We ran GLLB-SC on C28H26Sn2 (space group P-1) (remark: doubtful) and found that its hole mass (harmonic mean over directions) is 5.125 m_e.